perovskite SrHfO3 with 1 In for Hf and 1 Ta for Hf in 8 formula units, lowest arrangement found, stress-free, space group P-1, pseudocubic axes a ≤ b ≤ c
functional: LDA
remark: the same calculation in PBEsol on the r2SCAN+rVV10 structure missed its lab check
clamped-ion permittivity ε_∞,a: 4.47
high-frequency relative permittivity ε_∞ in the b direction: 4.51
ε_∞ along c: 4.49